DFT results

LAK on r2SCAN geometries gives an O atom (bonded to 3 In at 2.05 to 2.09 Å) in am-In2O3 (defect-free, quenched sample 1) (remark: such values missed their lab check; a learned potential made the glass) an electric quadrupole coupling constant C_Q of the O-17 nucleus of 4.75 MHz.